Relaxed structures from a DFT study of these cases:
- tetrakis(ethylmethylamido)hafnium adsorbed on amorphous Al2O3 with 7.2 F per nm²
- the reaction Hf(NEtMe)4 → Hf(NEtMe)3* + NEtMe* (Hf(NEtMe)4 = tetrakis(ethylmethylamido)hafnium) on amorphous Al2O3 with 7.2 F per nm²
- the reaction F* + Hf(NEtMe)4 → NEtMe* + HfF(NEtMe)3 (Hf(NEtMe)4 = tetrakis(ethylmethylamido)hafnium) on amorphous Al2O3 with 7.2 F per nm²

They can include metastable forms and reference structures, such as a clean host or a free molecule. Learned potentials proposed many of the starting structures, and made any amorphous part.

A slab (Al72C12F16H44HfN4O106), relaxed in r2SCAN+rVV10 with the first 104 atoms held:
255
Lattice="14.9465 0 0 -0.4733 14.8365 0 0 0 35" pbc="T T F"
H 10.179 3.767 6
H 2.469 11.185 6
H 1.038 0.044 6.198
H 8.275 7.462 6.198
H 3.041 3.541 6.731
H 10.277 10.959 6.731
O 0.355 0.411 6.761
O 10.582 3.503 6.828
O 7.592 7.829 6.761
O 2.872 10.921 6.828
H 12.92 3.476 7.071
H 5.21 10.894 7.071
O 3.419 3.941 7.52
O 10.655 11.36 7.52
H 5.532 0.909 7.611
H 12.769 8.327 7.611
O 12.959 4.206 7.703
H 6.51 6.627 7.696
O 5.249 11.624 7.703
H 13.746 14.045 7.696
O 0.908 3.279 7.923
O 9.609 5.759 7.856
O 8.144 10.697 7.923
O 1.899 13.177 7.856
O 2.869 1.349 8.008
O 5.553 1.782 8.013
O 10.106 8.767 8.008
O 12.79 9.2 8.013
O 9.796 0.95 8.106
Al 0.861 1.464 8.097
Al 9.611 2.621 8.104
O 7.967 3.343 8.13
Al 11.228 4.802 8.081
O 2.086 8.368 8.106
Al 8.097 8.882 8.097
Al 1.901 10.039 8.104
O 0.257 10.761 8.13
Al 3.518 12.22 8.081
O 6.422 5.827 8.281
O 13.659 13.245 8.281
Al 8.092 5.105 8.485
Al 0.382 12.523 8.485
Al 4.02 2.601 8.626
O 11.853 6.381 8.639
Al 11.257 10.019 8.626
O 4.143 13.8 8.639
O 14.058 1.818 8.656
O 6.348 9.236 8.656
Al 2.06 4.405 8.78
Al 10.14 7.227 8.85
Al 9.296 11.824 8.78
Al 2.43 14.646 8.85
Al 14.329 3.702 8.858
Al 6.62 11.12 8.858
O 3.364 5.818 9.201
O 10.6 13.236 9.201
Al 6.812 2.434 9.336
O 10.482 3.667 9.326
Al 14.048 9.853 9.336
O 2.772 11.086 9.326
Al 10.332 0.011 9.432
O 1.192 0.202 9.424
Al 2.622 7.429 9.432
O 8.428 7.62 9.424
O 5.396 3.583 9.509
O 0.506 5.039 9.528
Al 5.085 5.312 9.5
O 12.633 11.001 9.509
O 7.743 12.458 9.528
Al 12.322 12.73 9.5
O 2.82 3.28 9.972
O 10.057 10.698 9.972
Al 12.64 7.015 10.114
Al 4.93 14.433 10.114
O 6.635 0.832 10.174
Al 13.199 1.684 10.16
O 8.344 5.219 10.245
O 13.872 8.251 10.174
Al 5.489 9.102 10.16
O 0.634 12.638 10.245
O 11.574 0.961 10.329
O 3.864 8.38 10.329
O 13.266 3.426 10.36
O 5.556 10.844 10.36
O 3.74 0.205 10.503
O 10.977 7.623 10.503
O 8.234 2.634 10.619
O 0.524 10.052 10.619
Al 7.493 6.852 10.739
O 1.411 7.275 10.674
Al -0.216 14.27 10.739
O 8.648 14.694 10.674
Al 9.451 3.925 10.781
Al 1.741 11.344 10.781
O 5.783 6.028 10.955
O 13.02 13.446 10.955
O 13.334 5.786 11.122
O 5.624 13.205 11.122
Al 0.322 5.853 11.183
Al 7.559 13.271 11.183
O 14.385 0.993 11.252
O 6.675 8.411 11.252
Al 7.978 1.094 11.604
Al 0.268 8.512 11.604
Al 2.656 3.579 11.683
Al 12.494 4.347 11.702
Al 9.928 10.961 11.699
Al 4.808 11.748 11.683
O 10.712 4.41 11.903
O 3.028 11.84 11.878
Al 2.871 0.319 12.04
Al 11.021 0.932 12.041
Al 3.31 8.353 12.041
Al 10.124 7.699 12.061
O 1.118 4.451 12.204
O 8.532 6.922 12.237
O 8.376 11.878 12.192
O 0.816 14.346 12.232
O 9.523 1.703 12.545
O 2.761 2.012 12.472
O 1.818 9.139 12.526
O 9.952 9.398 12.529
O -0.012 7.106 12.634
O 7.201 14.536 12.648
O 12.334 1.977 12.663
O 3.987 4.278 12.671
Al 5.204 5.697 12.698
O 4.613 9.431 12.661
O 11.199 11.664 12.709
Al 12.387 13.091 12.695
Al 13.969 1.231 12.901
Al 6.247 8.665 12.886
O 3.714 6.903 12.985
O 10.916 14.301 12.976
O 11.2 6.778 13.104
O 3.473 14.239 13.094
O 5.401 1.944 13.317
O 12.57 9.313 13.327
O 6.682 4.794 13.36
O 13.841 12.181 13.375
O 12.698 4.528 13.487
O 4.963 11.983 13.495
O 6.198 7.102 13.606
O 13.408 14.492 13.589
Al 3.121 12.437 13.683
Al 10.914 5.047 13.831
Al 7.826 6.301 13.81
O 6.683 10.054 13.823
Al 0.05 13.664 13.753
O 14.415 2.549 13.923
Al 3.729 2.83 13.947
Al 0.684 3.846 13.936
Al 7.92 11.326 13.88
F 1.357 12.416 13.889
Al 6.398 3.215 14.062
F 9.131 5.099 14.058
Al 10.872 10.055 14.067
Al 13.549 10.598 14.067
Al 4.865 0.467 14.2
Al 12.207 7.775 14.18
Al 9.416 2.174 14.279
Al 12.512 2.878 14.308
Al 1.673 9.595 14.263
Al 0.274 6.978 14.356
Al 4.784 10.267 14.371
Al 7.454 14.466 14.383
O 10.752 3.257 14.495
O 3.03 10.67 14.468
O 7.78 2.417 14.625
O 0.041 9.863 14.564
O 2.076 3.12 14.686
Al 3.456 7.201 14.724
Al 10.678 14.603 14.718
O 0.133 5.258 14.813
O 1.806 7.828 14.845
O 9.177 10.462 14.77
O 7.289 12.711 14.762
O 9.495 0.391 14.863
O 13.615 7.202 15.019
O 0.963 14.602 15.032
O 5.784 14.598 15.024
O 3.681 1.366 15.083
F 5.007 3.643 15.072
O 8.606 7.358 15.08
F 12.143 10.949 15.116
Al 5.429 12.836 15.092
F 12.133 1.167 15.154
F 4.434 8.614 15.162
O 10.97 8.559 15.152
O 3.607 13.188 15.35
Al 13.328 5.462 15.543
O 11.463 5.84 15.47
Al 1.986 1.459 15.64
F 11.027 13.301 15.65
F 3.829 5.926 15.679
Al 8.41 9.05 15.675
F 13.028 3.666 15.811
F 5.28 11.245 15.847
Al 2.083 13.676 16.135
Al 10.243 7.263 16.232
F 6.853 9.347 16.21
F 0.824 1.95 16.73
H 9.287 3.547 16.721
F 1.323 12.379 16.821
H 9.961 1.925 16.953
H 0.343 6.904 17.029
F 2.744 0.211 17.137
H 10.81 10.133 17.106
F 9.695 5.873 17.302
N 9.295 8.67 17.288
H 0.645 4.502 17.424
C 9.696 2.864 17.468
N 13.73 5.547 17.477
F 11.591 7.344 17.53
H 14.201 3.462 17.619
H 13.793 7.656 17.562
C 14.465 6.823 17.754
H 7.68 7.432 17.804
C 14.61 4.424 17.903
C 10.124 9.745 17.857
H 12.233 1.807 17.956
H 7.75 2.107 18.027
N 10.896 3.459 18.02
Hf 11.596 5.341 18.12
H 9.496 10.571 18.211
C 8.258 8.234 18.269
H 7.56 9.063 18.429
C 8.616 2.571 18.505
C 11.775 2.501 18.674
H 10.724 9.386 18.696
H 8.288 3.5 18.975
H 14.755 4.437 18.985
C 0.141 6.946 19.136
H 12.595 3.014 19.194
H 1.028 6.322 19.245
H 8.971 1.895 19.285
H 0.444 7.983 19.293
H 11.251 1.915 19.439
H 9.486 6.95 19.53
C 8.775 7.771 19.618
H 14.387 6.677 19.922
H 12.438 7.492 20.006
N 11.517 5.619 20.118
H 7.93 7.42 20.214
H 9.246 8.583 20.172
H 10.366 3.914 20.543
C 11.945 6.866 20.756
C 10.81 4.76 21.061
H 11.058 7.426 21.085
H 10.002 5.318 21.556
H 13.673 5.976 21.741
H 11.473 4.375 21.844
C 12.862 6.672 21.961
H 13.3 7.628 22.255
H 12.313 6.284 22.819

A slab (Al72C3F15H20NO106), relaxed in r2SCAN+rVV10 with the first 104 atoms held:
217
Lattice="14.9465 0 0 -0.4733 14.8365 0 0 0 35" pbc="T T F"
H 10.179 3.767 6
H 2.469 11.185 6
H 1.038 0.044 6.199
H 8.275 7.462 6.199
H 3.041 3.541 6.731
H 10.277 10.959 6.731
O 0.355 0.411 6.761
O 10.582 3.503 6.829
O 7.592 7.829 6.761
O 2.872 10.921 6.829
H 12.92 3.476 7.071
H 5.21 10.895 7.071
O 3.419 3.941 7.52
O 10.655 11.36 7.52
H 5.532 0.909 7.611
H 12.769 8.327 7.611
O 12.959 4.206 7.703
H 6.51 6.627 7.696
O 5.249 11.624 7.703
H 13.746 14.045 7.696
O 0.907 3.279 7.923
O 9.609 5.759 7.856
O 8.144 10.697 7.923
O 1.899 13.177 7.856
O 2.869 1.349 8.008
O 5.553 1.782 8.013
O 10.105 8.767 8.008
O 12.79 9.2 8.013
O 9.796 0.95 8.106
Al 0.861 1.464 8.097
Al 9.611 2.621 8.104
O 7.967 3.343 8.13
Al 11.228 4.802 8.081
O 2.086 8.368 8.106
Al 8.097 8.883 8.097
Al 1.901 10.039 8.104
O 0.257 10.761 8.13
Al 3.518 12.22 8.081
O 6.423 5.827 8.281
O 13.659 13.245 8.281
Al 8.091 5.105 8.485
Al 0.382 12.523 8.485
Al 4.02 2.601 8.626
O 11.853 6.381 8.639
Al 11.257 10.019 8.626
O 4.143 13.8 8.639
O 14.057 1.818 8.656
O 6.348 9.236 8.656
Al 2.06 4.405 8.78
Al 10.14 7.227 8.85
Al 9.296 11.824 8.78
Al 2.43 14.646 8.85
Al 14.329 3.701 8.858
Al 6.619 11.12 8.858
O 3.364 5.818 9.201
O 10.6 13.236 9.201
Al 6.812 2.434 9.336
O 10.482 3.667 9.326
Al 14.049 9.853 9.336
O 2.772 11.086 9.326
Al 10.332 0.011 9.432
O 1.192 0.202 9.424
Al 2.622 7.429 9.432
O 8.428 7.62 9.424
O 5.396 3.583 9.509
O 0.506 5.039 9.528
Al 5.085 5.312 9.5
O 12.633 11.001 9.509
O 7.743 12.458 9.528
Al 12.322 12.73 9.5
O 2.82 3.28 9.972
O 10.057 10.698 9.972
Al 12.64 7.015 10.114
Al 4.93 14.433 10.114
O 6.635 0.832 10.174
Al 13.199 1.684 10.16
O 8.344 5.219 10.245
O 13.872 8.251 10.174
Al 5.489 9.102 10.16
O 0.634 12.638 10.245
O 11.574 0.961 10.329
O 3.864 8.38 10.329
O 13.266 3.426 10.36
O 5.556 10.844 10.36
O 3.74 0.205 10.503
O 10.977 7.623 10.503
O 8.234 2.634 10.619
O 0.524 10.053 10.619
Al 7.493 6.852 10.739
O 1.411 7.275 10.674
Al -0.217 14.27 10.739
O 8.648 14.694 10.674
Al 9.451 3.925 10.781
Al 1.741 11.344 10.781
O 5.783 6.028 10.955
O 13.02 13.446 10.955
O 13.334 5.786 11.122
O 5.624 13.205 11.122
Al 0.323 5.853 11.183
Al 7.559 13.271 11.183
O 14.385 0.993 11.252
O 6.675 8.411 11.252
Al 7.978 1.094 11.604
Al 0.268 8.512 11.604
Al 2.635 3.571 11.684
Al 12.529 4.329 11.687
Al 9.876 10.983 11.686
Al 4.811 11.749 11.687
O 10.75 4.411 11.871
O 3.03 11.83 11.882
Al 2.868 0.316 12.041
Al 11.039 0.938 12.044
Al 10.109 7.733 12.042
Al 3.327 8.36 12.043
O 1.094 4.449 12.208
O 8.52 6.94 12.238
O 8.329 11.869 12.198
O 0.816 14.339 12.226
O 9.544 1.714 12.52
O 2.717 2.007 12.474
O 1.832 9.135 12.523
O 9.955 9.421 12.481
O 7.202 14.543 12.649
O 12.349 2.004 12.661
O 3.96 4.276 12.667
Al 5.175 5.691 12.696
O -0.032 7.126 12.651
O 4.636 9.434 12.658
O 11.197 11.684 12.669
Al 12.403 13.102 12.692
Al 13.985 1.243 12.906
Al 6.273 8.667 12.903
O 3.707 6.906 12.984
O 10.933 14.316 12.985
O 11.161 6.809 13.104
O 3.455 14.225 13.101
O 5.334 1.931 13.309
O 6.637 4.769 13.356
O 12.55 9.327 13.37
O 13.865 12.172 13.35
O 12.688 4.542 13.497
O 4.965 11.974 13.505
O 6.195 7.092 13.599
O 13.42 14.496 13.581
Al 10.842 5.006 13.677
Al 3.122 12.429 13.69
Al 0.06 13.658 13.748
F 9.075 4.988 13.83
Al 7.785 6.252 13.777
O 14.389 2.575 13.946
O 6.673 10.008 13.939
Al 7.9 11.314 13.934
F 1.356 12.394 13.885
Al 3.7 2.819 13.955
Al 6.36 3.181 14.049
Al 0.681 3.868 13.961
Al 10.938 10.222 13.967
Al 13.583 10.593 14.071
Al 4.831 0.455 14.216
Al 9.402 2.158 14.258
Al 12.029 7.84 14.283
Al 1.689 9.572 14.261
Al 12.502 2.831 14.368
Al 0.189 7.059 14.393
Al 4.785 10.258 14.365
Al 7.427 14.505 14.393
O 7.735 2.296 14.498
O 10.747 3.234 14.463
O 0.033 9.754 14.531
O 3.032 10.655 14.473
O 2.066 3.14 14.698
Al 3.434 7.18 14.728
O 9.28 10.571 14.667
Al 10.671 14.601 14.73
O 0.043 5.295 14.775
O 7.275 12.732 14.774
O 9.5 0.401 14.869
O 1.786 7.81 14.861
O 13.47 7.164 15.041
O 0.954 14.59 15.027
O 5.755 14.597 15.031
O 3.642 1.355 15.089
F 4.992 3.614 15.077
Al 13.148 5.39 15.117
O 8.676 7.17 15.102
O 10.838 8.764 15.14
F 12.21 11.044 15.09
Al 5.432 12.826 15.115
F 12.149 1.168 15.166
F 4.434 8.593 15.159
O 11.324 5.736 15.33
O 3.601 13.171 15.364
F 3.847 5.89 15.638
Al 9.127 8.928 15.613
F 11.042 13.298 15.641
Al 1.958 1.453 15.672
F 13.024 3.769 15.856
F 5.31 11.203 15.856
Al 2.069 13.672 16.139
Al 9.795 6.157 16.179
F 8.921 4.776 16.508
F 0.74 1.979 16.674
F 1.305 12.359 16.788
N 8.128 9.405 17.011
H 8.843 11.388 16.99
F 2.68 0.228 17.131
F 10.173 7.164 17.439
H 7.487 7.465 17.432
H 5.447 8.956 17.396
C 8.247 10.722 17.616
H 7.27 11.2 17.768
C 7.49 8.449 17.909
C 6.056 8.806 18.288
H 8.735 10.668 18.601
H 8.086 8.341 18.829
H 5.612 8.001 18.878
H 6.003 9.718 18.884

A molecule (C9FH24HfN3), relaxed in r2SCAN+rVV10:
38
C9FH24HfN3
F -2.058 1.202 -1.241
Hf -0.607 0.427 -0.217
C -0.12 -0.613 -3.148
C 0.165 -1.78 -2.217
N -0.038 -1.429 -0.823
C 0.247 -2.548 0.052
H 0.515 0.248 -2.909
H -1.163 -0.297 -3.086
H 0.084 -0.885 -4.184
H -0.476 -2.633 -2.491
H 1.203 -2.124 -2.363
H 0.081 -2.273 1.095
H 1.292 -2.879 -0.049
H -0.39 -3.415 -0.178
C 2.937 0.192 -0.564
C 2.416 1.61 -0.428
N 0.981 1.672 -0.251
C 0.521 3.036 -0.037
H 2.514 -0.303 -1.439
H 2.676 -0.404 0.313
H 4.023 0.198 -0.665
H 2.906 2.096 0.431
H 2.711 2.2 -1.312
H -0.569 3.071 0.097
H 0.756 3.689 -0.889
H 0.969 3.479 0.863
C -3.111 -0.904 1.098
C -2.246 -0.39 2.238
N -1.043 0.271 1.762
C -0.251 0.782 2.864
H -3.991 -1.419 1.484
H -2.563 -1.62 0.476
H -3.458 -0.087 0.461
H -1.97 -1.23 2.897
H -2.835 0.302 2.86
H 0.644 1.282 2.493
H 0.067 -0.027 3.538
H -0.82 1.502 3.471

A slab (Al72C3F15H20NO106), relaxed in r2SCAN+rVV10 with the first 104 atoms held:
217
Lattice="14.9465 0 0 -0.4733 14.8365 0 0 0 35" pbc="T T F"
H 10.179 3.767 6
H 2.469 11.185 6
H 1.038 0.044 6.198
H 8.275 7.462 6.198
H 3.041 3.541 6.731
H 10.277 10.959 6.731
O 0.355 0.411 6.761
O 10.582 3.503 6.828
O 7.592 7.829 6.761
O 2.872 10.921 6.828
H 12.92 3.476 7.071
H 5.21 10.894 7.071
O 3.419 3.941 7.52
O 10.655 11.36 7.52
H 5.532 0.909 7.611
H 12.769 8.327 7.611
O 12.959 4.206 7.703
H 6.51 6.627 7.696
O 5.249 11.624 7.703
H 13.746 14.045 7.696
O 0.908 3.279 7.923
O 9.609 5.759 7.856
O 8.144 10.697 7.923
O 1.899 13.177 7.856
O 2.869 1.349 8.008
O 5.553 1.782 8.013
O 10.106 8.767 8.008
O 12.79 9.2 8.013
O 9.796 0.95 8.106
Al 0.861 1.464 8.097
Al 9.611 2.621 8.104
O 7.967 3.343 8.13
Al 11.228 4.802 8.081
O 2.086 8.368 8.106
Al 8.097 8.882 8.097
Al 1.901 10.039 8.104
O 0.257 10.761 8.13
Al 3.518 12.22 8.081
O 6.422 5.827 8.281
O 13.659 13.245 8.281
Al 8.092 5.105 8.485
Al 0.382 12.523 8.485
Al 4.02 2.601 8.626
O 11.853 6.381 8.639
Al 11.257 10.019 8.626
O 4.143 13.8 8.639
O 14.058 1.818 8.656
O 6.348 9.236 8.656
Al 2.06 4.405 8.78
Al 10.14 7.227 8.85
Al 9.296 11.824 8.78
Al 2.43 14.646 8.85
Al 14.329 3.702 8.858
Al 6.62 11.12 8.858
O 3.364 5.818 9.201
O 10.6 13.236 9.201
Al 6.812 2.434 9.336
O 10.482 3.667 9.326
Al 14.048 9.853 9.336
O 2.772 11.086 9.326
Al 10.332 0.011 9.432
O 1.192 0.202 9.424
Al 2.622 7.429 9.432
O 8.428 7.62 9.424
O 5.396 3.583 9.509
O 0.506 5.039 9.528
Al 5.085 5.312 9.5
O 12.633 11.001 9.509
O 7.743 12.458 9.528
Al 12.322 12.73 9.5
O 2.82 3.28 9.972
O 10.057 10.698 9.972
Al 12.64 7.015 10.114
Al 4.93 14.433 10.114
O 6.635 0.832 10.174
Al 13.199 1.684 10.16
O 8.344 5.219 10.245
O 13.872 8.251 10.174
Al 5.489 9.102 10.16
O 0.634 12.638 10.245
O 11.574 0.961 10.329
O 3.864 8.38 10.329
O 13.266 3.426 10.36
O 5.556 10.844 10.36
O 3.74 0.205 10.503
O 10.977 7.623 10.503
O 8.234 2.634 10.619
O 0.524 10.052 10.619
Al 7.493 6.852 10.739
O 1.411 7.275 10.674
Al -0.216 14.27 10.739
O 8.648 14.694 10.674
Al 9.451 3.925 10.781
Al 1.741 11.344 10.781
O 5.783 6.028 10.955
O 13.02 13.446 10.955
O 13.334 5.786 11.122
O 5.624 13.205 11.122
Al 0.322 5.853 11.183
Al 7.559 13.271 11.183
O 14.385 0.993 11.252
O 6.675 8.411 11.252
Al 7.978 1.094 11.604
Al 0.268 8.512 11.604
Al 2.635 3.572 11.684
Al 12.529 4.328 11.687
Al 9.877 10.984 11.686
Al 4.811 11.749 11.687
O 10.75 4.41 11.871
O 3.03 11.831 11.881
Al 2.869 0.317 12.041
Al 11.038 0.937 12.044
Al 10.11 7.732 12.043
Al 3.327 8.361 12.043
O 1.093 4.449 12.208
O 8.521 6.941 12.237
O 8.329 11.869 12.198
O 0.817 14.34 12.226
O 9.542 1.714 12.521
O 2.719 2.007 12.474
O 1.831 9.135 12.524
O 9.959 9.422 12.48
O 7.202 14.542 12.649
O 12.349 2.004 12.661
O 3.959 4.277 12.667
Al 5.175 5.692 12.696
O -0.032 7.126 12.651
O 4.636 9.435 12.658
O 11.199 11.685 12.667
Al 12.404 13.103 12.691
Al 13.985 1.243 12.906
Al 6.273 8.667 12.904
O 3.707 6.907 12.985
O 10.933 14.315 12.986
O 11.164 6.81 13.104
O 3.457 14.226 13.101
O 5.339 1.933 13.309
O 13.867 12.174 13.348
O 6.637 4.771 13.355
O 12.556 9.33 13.367
O 12.688 4.541 13.497
O 4.966 11.973 13.505
O 6.195 7.092 13.6
O 13.421 14.496 13.582
Al 10.842 5.005 13.678
Al 3.123 12.429 13.69
Al 0.061 13.66 13.748
F 9.076 4.988 13.831
Al 7.785 6.253 13.776
O 14.389 2.574 13.947
O 6.673 10.007 13.94
Al 7.901 11.311 13.934
F 1.358 12.397 13.887
Al 3.702 2.821 13.954
Al 0.681 3.866 13.961
Al 10.94 10.224 13.966
Al 6.362 3.185 14.052
Al 13.586 10.598 14.072
Al 4.835 0.457 14.215
Al 9.401 2.158 14.26
Al 12.036 7.844 14.278
Al 1.688 9.572 14.263
Al 12.501 2.83 14.368
Al 0.191 7.053 14.393
Al 4.785 10.259 14.365
Al 7.429 14.496 14.391
O 7.737 2.309 14.509
O 10.748 3.232 14.464
O 0.036 9.764 14.54
O 3.033 10.656 14.474
O 2.067 3.139 14.696
Al 3.434 7.181 14.729
O 9.281 10.571 14.666
Al 10.67 14.599 14.731
O 0.043 5.293 14.775
O 7.273 12.728 14.772
O 9.498 0.398 14.865
O 1.785 7.81 14.861
O 13.472 7.162 15.04
O 0.956 14.592 15.027
O 5.757 14.596 15.029
O 3.645 1.356 15.089
F 4.99 3.619 15.076
Al 13.147 5.389 15.118
O 8.679 7.172 15.097
O 10.844 8.766 15.137
F 12.21 11.048 15.087
Al 5.431 12.826 15.115
F 12.148 1.165 15.167
F 4.433 8.595 15.158
O 11.325 5.732 15.332
O 3.602 13.17 15.364
F 3.843 5.893 15.644
Al 9.133 8.927 15.61
F 11.03 13.296 15.648
Al 1.96 1.455 15.671
F 13.025 3.767 15.856
F 5.311 11.203 15.856
Al 2.07 13.672 16.139
Al 9.797 6.162 16.177
F 8.916 4.788 16.516
F 0.746 1.979 16.678
F 1.304 12.36 16.786
N 8.132 9.402 17.005
H 8.932 11.35 17.04
F 2.686 0.225 17.132
F 10.171 7.176 17.433
H 7.441 7.471 17.378
H 5.432 8.983 17.422
C 8.28 10.706 17.632
H 7.32 11.227 17.749
C 7.48 8.439 17.885
C 6.062 8.821 18.297
H 8.723 10.619 18.635
H 8.085 8.288 18.792
H 5.62 8.022 18.895
H 6.043 9.73 18.9

A slab (Al72C12F16H44HfN4O106), relaxed in r2SCAN+rVV10 with the first 104 atoms held:
255
Lattice="14.9465 0 0 -0.4733 14.8365 0 0 0 35" pbc="T T F"
H 10.179 3.767 6
H 2.469 11.185 6
H 1.038 0.044 6.198
H 8.275 7.462 6.198
H 3.041 3.541 6.731
H 10.277 10.959 6.731
O 0.355 0.411 6.761
O 10.582 3.503 6.828
O 7.592 7.829 6.761
O 2.872 10.921 6.828
H 12.92 3.476 7.071
H 5.21 10.894 7.071
O 3.419 3.941 7.52
O 10.655 11.36 7.52
H 5.532 0.909 7.611
H 12.769 8.327 7.611
O 12.959 4.206 7.703
H 6.51 6.627 7.696
O 5.249 11.624 7.703
H 13.746 14.045 7.696
O 0.908 3.279 7.923
O 9.609 5.759 7.856
O 8.144 10.697 7.923
O 1.899 13.177 7.856
O 2.869 1.349 8.008
O 5.553 1.782 8.013
O 10.106 8.767 8.008
O 12.79 9.2 8.013
O 9.796 0.95 8.106
Al 0.861 1.464 8.097
Al 9.611 2.621 8.104
O 7.967 3.343 8.13
Al 11.228 4.802 8.081
O 2.086 8.368 8.106
Al 8.097 8.882 8.097
Al 1.901 10.039 8.104
O 0.257 10.761 8.13
Al 3.518 12.22 8.081
O 6.422 5.827 8.281
O 13.659 13.245 8.281
Al 8.092 5.105 8.485
Al 0.382 12.523 8.485
Al 4.02 2.601 8.626
O 11.853 6.381 8.639
Al 11.257 10.019 8.626
O 4.143 13.8 8.639
O 14.058 1.818 8.656
O 6.348 9.236 8.656
Al 2.06 4.405 8.78
Al 10.14 7.227 8.85
Al 9.296 11.824 8.78
Al 2.43 14.646 8.85
Al 14.329 3.702 8.858
Al 6.62 11.12 8.858
O 3.364 5.818 9.201
O 10.6 13.236 9.201
Al 6.812 2.434 9.336
O 10.482 3.667 9.326
Al 14.048 9.853 9.336
O 2.772 11.086 9.326
Al 10.332 0.011 9.432
O 1.192 0.202 9.424
Al 2.622 7.429 9.432
O 8.428 7.62 9.424
O 5.396 3.583 9.509
O 0.506 5.039 9.528
Al 5.085 5.312 9.5
O 12.633 11.001 9.509
O 7.743 12.458 9.528
Al 12.322 12.73 9.5
O 2.82 3.28 9.972
O 10.057 10.698 9.972
Al 12.64 7.015 10.114
Al 4.93 14.433 10.114
O 6.635 0.832 10.174
Al 13.199 1.684 10.16
O 8.344 5.219 10.245
O 13.872 8.251 10.174
Al 5.489 9.102 10.16
O 0.634 12.638 10.245
O 11.574 0.961 10.329
O 3.864 8.38 10.329
O 13.266 3.426 10.36
O 5.556 10.844 10.36
O 3.74 0.205 10.503
O 10.977 7.623 10.503
O 8.234 2.634 10.619
O 0.524 10.052 10.619
Al 7.493 6.852 10.739
O 1.411 7.275 10.674
Al -0.216 14.27 10.739
O 8.648 14.694 10.674
Al 9.451 3.925 10.782
Al 1.741 11.344 10.782
O 5.783 6.028 10.955
O 13.02 13.446 10.955
O 13.334 5.786 11.122
O 5.624 13.205 11.122
Al 0.322 5.853 11.183
Al 7.559 13.271 11.183
O 14.385 0.993 11.252
O 6.675 8.411 11.252
Al 7.978 1.094 11.604
Al 0.268 8.512 11.604
Al 2.654 3.54 11.681
Al 12.521 4.33 11.679
Al 9.871 10.979 11.679
Al 4.78 11.766 11.702
O 10.743 4.412 11.886
O 2.998 11.848 11.909
Al 11.023 0.936 12.041
Al 10.12 7.727 12.045
Al 3.323 8.34 12.044
Al 2.869 0.255 12.072
O 1.111 4.435 12.192
O 8.537 6.923 12.226
O 8.343 11.865 12.203
O 0.791 14.332 12.261
O 9.527 1.734 12.537
O 2.77 1.981 12.507
O 1.83 9.118 12.537
O 9.986 9.415 12.471
Al 12.407 13.07 12.645
O 7.224 14.531 12.641
O 12.359 1.986 12.668
O 3.986 4.252 12.654
Al 5.187 5.691 12.685
O -0.023 7.111 12.651
O 4.628 9.387 12.675
O 11.199 11.674 12.653
Al 14.005 1.186 12.923
Al 6.27 8.652 12.902
O 10.877 14.293 12.946
O 3.696 6.872 12.984
O 11.189 6.806 13.108
O 13.92 12.12 13.166
O 3.475 14.238 13.19
O 6.663 4.772 13.328
O 12.638 9.34 13.299
O 5.428 1.935 13.355
O 12.7 4.544 13.496
O 4.988 11.938 13.485
O 13.317 14.428 13.546
O 6.191 7.073 13.592
Al 10.851 5.005 13.693
Al 7.792 6.261 13.752
Al -0.021 13.596 13.84
O 14.408 2.566 13.945
Al 3.808 2.824 13.908
Al 0.674 3.886 13.899
F 9.092 5.006 13.918
O 6.722 9.971 13.911
Al 10.974 10.241 13.934
Al 7.937 11.267 13.94
Al 3.223 12.486 13.875
Al 13.646 10.625 14.015
Al 6.431 3.215 14.09
F 1.465 12.614 14.103
Al 12.116 7.881 14.203
Al 4.938 0.419 14.251
Al 9.421 2.16 14.287
Al 12.511 2.821 14.344
Al 1.714 9.591 14.263
Al 4.819 10.298 14.316
Al 0.224 7.048 14.388
Al 7.509 14.41 14.362
O 10.772 3.241 14.475
O 3.045 10.675 14.533
O 0.072 9.811 14.586
O 7.818 2.478 14.679
O 2.088 3.196 14.674
Al 3.452 7.188 14.728
O 9.328 10.537 14.68
Al 10.696 14.581 14.691
O 0.061 5.283 14.772
O 7.396 12.687 14.825
O 1.02 0.219 14.895
O 9.525 0.402 14.852
O 1.797 7.813 14.869
O 8.692 7.197 15.039
O 13.501 7.162 15.028
F 12.263 11.071 15.025
O 5.891 14.627 15.031
O 3.715 1.353 15.112
F 5.014 3.651 15.073
Al 13.156 5.394 15.104
O 10.935 8.784 15.087
F 12.166 1.159 15.152
F 4.437 8.584 15.159
Al 2.019 1.559 15.383
O 11.34 5.736 15.369
O 3.857 13.139 15.543
Al 5.694 12.843 15.577
F 14.425 13.022 15.597
F 10.999 13.276 15.625
F 3.797 5.892 15.669
Al 9.244 8.894 15.656
F 13.061 3.765 15.849
F 5.415 11.041 15.818
Al 9.812 6.261 16.138
Al 0.012 14.458 16.545
F 9.036 4.975 16.828
F 8.104 9.42 16.754
F 1.371 1.408 16.977
H 3.237 10.916 17.003
F 10.002 7.631 17.141
F 1.51 13.694 17.066
H 7.027 0.266 17.201
H 5.444 1.633 17.267
H 3.322 2.988 17.387
H 1.322 9.403 17.358
H 13.02 12.651 17.429
H 0.801 11.09 17.461
N 5.833 13.121 17.481
H 12.341 1.944 17.64
Hf 3.571 13.49 17.569
H 7.785 13.929 17.698
N 13.653 14.642 17.744
H 7.256 11.584 17.842
C 6.738 14.238 17.831
C 1.41 10.323 17.943
H 4.735 3.842 17.983
C 2.87 10.758 18.028
H 5.591 11.104 18.06
C 12.845 13.484 18.109
H 11.771 13.689 18.068
C 4.893 1.714 18.207
C 4.073 2.997 18.177
C 6.29 11.914 18.245
N 4.143 0.478 18.395
H 3.486 9.941 18.436
H 14.678 1.678 18.483
C 12.547 1.54 18.632
C 13.935 0.904 18.679
N 3.101 11.977 18.802
H 11.761 0.825 18.88
H 0.99 10.119 18.929
H 6.61 14.55 18.868
H 5.645 1.805 19.006
H 3.564 3.181 19.125
H 13.079 13.151 19.132
H 2.421 1.243 19.386
H 12.482 2.36 19.352
C 3.219 0.506 19.523
H 2.239 14.374 19.633
H 14.118 0.547 19.708
C 6.41 12.13 19.745
H 7.262 12.756 20.014
H 6.55 11.164 20.233
C 2.861 11.812 20.218
H 5.506 12.587 20.153
H 1.806 11.621 20.449
H 3.733 0.712 20.472
H 3.446 10.97 20.615
H 3.162 12.705 20.767
